Task: estimate the EV93 result for the (311) face of thorium disulfide (space group No. 225) (film 11.9 angstroms in thickness).
Answer: EA 2.73 eV